ScZnPS in P3m1, No. 156 was studied in derived from r²SCAN and from the RPA on formation and cohesion (on r²SCAN's orbitals), where its RPA heat of formation per unit volume equals 10.69 kJ/cm³. NiRhAl₂ in P4/mmm, No. 123 was studied in derived from r²SCAN and from the RPA on formation and cohesion (on r²SCAN's orbitals), where its RPA heat of formation per unit volume equals 10.72 kJ/cm³. Within derived from r²SCAN and from the RPA on formation and cohesion (on r²SCAN's orbitals), Ni5AlP in P4/mmm is found to have a RPA heat of formation per unit volume of 6.43 kJ/cm³. LiZn2ScS4 in P-3m1 was studied in derived from r²SCAN and from the RPA on formation and cohesion (on r²SCAN's orbitals), where its RPA heat of formation per unit volume equals 12.47 kJ/cm³.